Calculated properties

compound  space group  system  theory  remark  defect formation energy at the valence band maximum (q = +2) [eV]  defect formation energy at the valence band maximum (q = 0) [eV]  defect formation energy at the valence band maximum (q = -1) [eV]  defect formation energy at mid-gap [eV]
diamond cubic Si  Fd-3m  W on Si's site, in the growth that favours it most, with chemical potentials relative to the elements of -0.93 eV for W and 0 eV for Si  r2SCAN with HSE06 band edges  not checked against measurements  5.17  4.53  5.62  4.53